Computed values

With r2SCAN+rVV10 shifted to the HSE06 gap, we obtain for TiSiTe3 in R-3 a refractive index at 589 nm (across c) of 3.36 and a refractive index at 589 nm (along c) of 3.44.

Calculations on Y₈InSb₃Te₄ in R3̄m, no. 166 with r2SCAN+rVV10 yield a volume of 29.5 Å³ per atom.

Calculations on C₁₂H₁₄N₂O₄SZn in P1̄, no. 2 with r2SCAN+rVV10 yield a mean Bader basin volume (N) of 12.9 Å³, a mean Bader basin volume (H) of 5.8 Å³, a mean Bader basin volume (Zn) of 10.6 Å³, a mean Bader basin volume (C) of 9.8 Å³, a mean Bader basin volume (O) of 17.1 Å³ and a mean Bader basin volume (S) of 13.5 Å³.

With DFT-r2SCAN, we obtain for FeIrAs₄ in P2/m, no. 10 a volume of 16.4 Å³ per atom.

Calculations on Pu₂Os₃Si in R3̄m, no. 166 with DFT-r2SCAN yield a theoretical band gap with spin-orbit coupling of 0.00 eV.

With DFT-r2SCAN, we obtain for Nb₂Ni₃B₂ in Cmmm, no. 65 a quadrupole coupling size (B) of 0.104 MHz and a highest NQR line (B) of 0.055 MHz.

With r2SCAN+rVV10, we obtain for AgTeSe₃ in C2/m, no. 12 a nearest neighbours (Se–Se) of 2.36 Å, a nearest neighbours (Ag–Se) of 2.64 Å and a nearest neighbours (Te–Se) of 2.64 Å.

Calculations on Sr2InSbO6 in P21/c with DFT-r2SCAN yield an elastic constant (C11) of 249 GPa, an elastic constant (C12) of 108 GPa, an elastic constant (C13) of 113 GPa, an elastic constant (C22) of 243 GPa, an elastic constant (C23) of 96.4 GPa and an elastic constant (C33) of 253 GPa.

Calculations on C22H14O in P-1 with r2SCAN+rVV10 shifted to the HSE06 gap yield a refractive index at long wavelengths of 1.93, an electronic permittivity of 3.71, a refractive index at 589 nm of 2.03, a birefringence at long wavelengths of 0.512, a birefringence at 589 nm of 0.647 and a Abbe number of 10.

Calculations on YBiRu₂O₇ in Imma, no. 74 with DFT-r2SCAN yield a nearest neighbours (Ru–O) of 1.99 Å, a nearest neighbours (Y–O) of 2.18 Å and a nearest neighbours (Bi–O) of 2.26 Å.

With DFT-r2SCAN, we obtain for Ti2PdPtGe2 in Pm an electrons per atom (filled shells, Ge 4s) of 1.5, a band centre from the valence band top (filled shells, Ge 4s) of -8.71 eV, an electrons per atom (filled shells, Ge 4p) of 3.2 and a band centre from the valence band top (filled shells, Ge 4p) of -2.86 eV.

With r2SCAN+rVV10, we obtain for Na₄LaAc₃Te₈ in R3̄m, no. 166 an electrons per atom (filled shells, La 5d) of 1.8, an electrons per atom (filled shells, La 4f) of 0.2, a band centre from the valence band top (filled shells, La 4f) of -0.75 eV, an electrons per atom (filled shells, Ac 6d) of 1.9, an electrons per atom (filled shells, Ac 5f) of 0.4 and a band centre from the valence band top (filled shells, Ac 5f) of -1.93 eV.